Simulation summary

## amorphous Sb8Se92
r2SCAN+rVV10 results
remark: a learned potential made the glass
density ρ: 4.38 g/cc